Computed values

MnFe7 [I4/mmm], +1.8% shear strain between [100] and [001]; PET-OMat-S (machine-learned potential); strain energy per atom 1.261 meV atom⁻¹; shearing stress (τ) 1.933 GPa
Au2CdGeS4 [Pmn2_1, no. 31], biaxial ε_∥ = -0.8%, (100) plane; PBEsol; strain energy per atom 0.637 meV atom⁻¹; avg. in-plane stress (+ = tension) -0.508 GPa
ThCr2Si2-type SmCo2P2, under uniaxial strain of +1.6% in the [001] direction; SevenNet-0 (machine-learned potential); strain energy per atom 0.830 meV atom⁻¹; uniaxial normal stress (compression negative) 1.062 GPa
ZnTe [P6422], -1.2% biaxial strain in the (11-20) plane; PET-MAD-S 1.6 (machine-learned potential); strain energy per atom 2.552 meV atom⁻¹; avg. in-plane stress (+ = tension) -1.307 GPa
NaZn4As3 [R-3m, no. 166], under uniaxial strain of -1.6% in the [11-20] direction; PET-OMat-S (machine-learned potential); strain energy per atom 1.225 meV atom⁻¹; uniaxial normal stress (compression negative) -1.225 GPa
Mg2AgF5 [Cmcm, no. 63], biaxial ε_∥ = +1%, (001) plane; SevenNet-l3i5 (machine-learned potential); strain energy per atom 0.936 meV atom⁻¹; avg. in-plane stress (+ = tension) 1.133 GPa
GeSe2 [P4_12_12, no. 92], [100], [001] shear strain component = +4.5%; PET-OMat-S+D3(BJ) (machine-learned potential); strain energy per atom 4.243 meV atom⁻¹; shearing stress (τ) 1.168 GPa
Li2MgSiS4 [I-4, no. 82], biaxial ε_∥ = -1%, (001) plane; r2SCAN; strain energy per atom 0.559 meV atom⁻¹; avg. in-plane stress (+ = tension) -0.414 GPa